Calculated properties

| Formula | Space group | System | Theory | Calculated band gap [eV] |
|---|---|---|---|---|
| PdNb2Se6 | #12 | -0.5% equibiaxial strain in (100) | HSE06+D3(BJ) | 0.00 |
| Ti3Pb | Cmcm | - | hybrid DFT (HSE06) | 0.00 |
| ordered Al0.5Ga0.5P0.5Sb0.5 | #6 | - | hybrid DFT (HSE06) | 0.66 |
| CrAl | #227 | +1.5% equibiaxial strain in (110) | PBEsol+DMFT | 0.00 |